DFT results

RPBE//rev-vdW-DF2 run on SiH2Cl2* → SiHCl2* + H* on CoSi(100) (Co/Si-terminated) with 3.2 nm⁻² of preadsorbed N,N'-dimethylacetamidinate, 1.56 nm² cell, Me-amd: N,N'-dimethylacetamidinate (remark: the layer has a lower arrangement that the search missed; any barrier to entering the layer is left out; only an estimate, as no saddle converged) finished: transition-state energy relative to the gas-phase reactant = 1.38 eV
optB88-vdW//rev-vdW-DF2 run on surface reaction AlH(CH3)2* → Al(CH3)2* + H* on aluminum-terminated Al3Ta(110) precovered with 8.6 CH3/nm², periodic surface cell of 1.4 square nanometres (remark: the same calculation in rev-vdW-DF2 missed its lab check on clean surfaces' barriers; an adsorbed state may be short-lived; the layer has a lower arrangement that the search missed; the layer rearranges into a higher form than its reference, and a lower one may exist) finished: ETS − EIS, with the adsorbed reactant as initial state = 1.66 eV
r²SCAN+rVV10 with HSE06 band edges run on CdI2-type HfS2, Ni atom occupying a Hf lattice site (NiHf) (remark: this method missed its lab check) finished: most positive thermodynamically stable charge state = 0.00 e, lowest charge state that is stable = -2 e
r2SCAN run on F at the Σ11 (332)[1-10] symmetric tilt grain boundary in fcc Cu, one solute atom per 1.20 nm² (remark: this method missed its lab check) finished: solute binding energy at the most stable site relative to a substitutional site in bulk Cu, negative if bound = -0.84 eV
r²SCAN ΔSCF on r²SCAN+rVV10 geometries run on bare monoclinic ZrO2(-111), Cl atom (in CH3Cl2Si; bonded to Si, and to Zr of the surface; one of 2 alike) of reacted SiMeCl3 (split into CH3Cl2Si (on O and Zr) and Cl (on Zr)), coverage 0.75 per nm² (remark: its lab check passed, but had no case like this; other products may be lower) finished: BE(Cl 2p3/2) relative to E_vac of the surface prior to adsorption (single-line experimental calibration) = 205.38 eV
r²SCAN+rVV10 on rescaled rev-vdW-DF2 geometries run on Mo/Si-terminated tetragonal MoSi2(110) with one Si atom 2.3 Å below the surface replaced by I (remark: the same calculation in rev-vdW-DF2 missed its lab check on pure metals) finished: substitution energy ΔE_sub (I source: HI gas minus 0.5 H2, Si sink: solid Si) = 4.49 eV, ΔE_seg (this site minus the equivalent site at 4.5 Å depth) = -0.39 eV
HSE06 run on ordered Hf0.5Zr0.5O2 (space group P2_1, no. 4), Ar in an interstitial position (Ar_i), alloy with an ordered atomic arrangement (remark: this charge state isn't settled) finished: nearest-neighbour Ar–Hf distance, charge state +4 = 2.46 Å, nearest-neighbour Ar–O distance, charge state 0 = 2.41 Å, nearest-neighbour Ar–O distance, charge state -2 = 2.40 Å, nearest-neighbour Ar–O distance, charge state -4 = 2.41 Å
ωB97M-V//r²SCAN+rVV10 run on ZnF2(110) facet, reaction Zn* + 2 F* + CH3CN(g) → Zn vacancy + ZnF2(CH3CN)(g) at a top Zn atom (originally bonded to 5 F), in-plane supercell area: 1.65 nm2 (remark: not checked against measurements) finished: ΔE_rxn per atom removed (overall reaction) = 3.21 eV
ωB97M-V/C-PCM//B3LYP-D4 run on the aqueous cleavage of the Si-O bond of SiF3-OAl(OH)2(H2O) (a cluster model of a silicate of Al) by F⁻, 3 further explicit waters, etchant at 1 mol/L, associative path (remark: this method missed its lab check; the metal has fewer neighbors than in many solids, so may react far more easily than its film; the metal may hold too few waters; forms with a further bridge, which can be much lower, were left out) finished: overall free-energy barrier ΔG‡ (25 °C, largest climb from the reactants or any earlier minimum) = 31.6 kJ mol⁻¹, decadic logarithm of the Eyring–Polanyi rate per bond in s⁻¹ at 25 °C with etchant at 1 mol dm⁻³ = 7.3
r2SCAN run on B_i in amorphous Ti47N33O20, largest interstitial voids as initial sites, relaxed, arithmetic mean over sites (remark: a learned potential made the glass) finished: QB(B) at the TS of the lowest-Ea hop = 0.62 e, Bader volume of B at the transition state of the easiest hop = 8.9 Å3, atomic magnetic moment of B at the saddle of the minimum-barrier hop = 0 μB, distance between B and the closest neighboring atom at the saddle point of the lowest-barrier jump = 1.38 Å
PBEsol on HSE06 geometries run on bixbyite In2O3 (space group Ia-3, no. 206), Mg–F complex (Mg_In–F_i), charge -1, spin 1/2, on the In site with 6 O at a mean 2.18 Å, about C1 symmetry, nucleus: In with 6 O at 2.15 to 2.28 Å and 1 F at 2.16 Å, 2.18 Å from the atom with the most spin (remark: a lower, rearranged state exists) finished: indium-115 quadrupole coupling constant eQV_zz/h = -104 MHz, Voronoi spin population of the atom = -0.004 electrons
rev-vdW-DF2 run on H/Co(0001) (ferromagnetic), least strongly bound atom of the H adlayer (10.5 nm⁻², 5 per cell), lowest-energy site, other adatoms remaining on the surface finished: maximal host-lattice displacement u_max produced jointly by all H atoms in the cell = 0.08 Å, lattice distortion energy of the host per cell, induced by all H atoms together = 0.05 eV
PBE0-D3(BJ)/SMD//B3LYP-D4 run on the aqueous cleavage of the Ge-N bond of GeF3-NH2 (a cluster model of the oxidised surface of a nitride of Ge) by HF2⁻, 3 further explicit waters, etchant at 1 mol/L, a second alternative to the lowest path found, associative path (remark: this method missed its lab check; rough, as a constrained structure stands in for a saddle) finished: overall free-energy barrier ΔG‡ (25 °C, largest climb from the reactants or any earlier minimum) = 87.4 kJ mol⁻¹
rev-vdW-DF2 run on atomic iodine adsorbed on the Al-terminated (110) surface of Al3Ti with 5.7 preadsorbed Al(CH3) per nm², periodic surface cell of 1.4 square nanometres (remark: the layer has a lower arrangement that the search missed; the search may have missed a lower arrangement of the layer) finished: Bader charge on the adsorbate (net) = -0.67 e, work function change upon adsorption, ΔΦ = 0.16 eV, highest harmonic vibrational frequency of the adsorbate = 101 cm-1
optB86b-vdW on r²SCAN geometries run on MoN (space group Pnma, no. 62), vacancy-assisted Nb migration, substituting for Mo, with an Mo vacancy partner, cell setting b < c < a (remark: the same calculation in r2SCAN missed its lab check; the perfect host can distort, which makes this less sure) finished: diffusion activation energy at constant vacancy concentration = 2.95 eV
r²SCAN+rVV10//rev-vdW-DF2 run on HI adsorption on the Ru/Si-terminated CsCl-type RuSi(110) surface bearing 5.1 I per nm², periodic surface cell of 0.97 square nanometres (remark: the same calculation in rev-vdW-DF2 missed its lab check on clean surfaces) finished: surface binding energy of the adsorbate, Eb (negative if bound) = -0.52 eV, ΔE_ads relative to the clean surface (positive = weaker adsorption) = 0.13 eV